SevenNet-0 (machine-learned potential) gives rhombohedral MgZnS₂ (R3m) a formation energy per atom of -1.1 eV atom⁻¹. r2SCAN+D3(BJ) predicts that monoclinic C₃H₉ClGe (P2₁/m) (at 4 GPa) has a reciprocal of the direction-averaged inverse hole effective mass of 1.346 mₑ.